First-principles data

crystal, symmetry, system, functional, remark, segregation energy per Hf atom from the bulk to the relaxed fracture surface (negative for an embrittler) [eV], relative shift of the relaxed separation work from the pure-crystal value [%]
Co, P63/mmc, "cleavage through a sheet of Hf on Co sites in the (0001) plane, 4.78 Hf per nm² or 1 per 4 primitive cells of the plane, neutral cell, cut between atomic planes 1.98 Å apart", r2SCAN on rescaled PBEsol geometries, the same calculation in PBEsol missed its lab check, -0.71, -12.4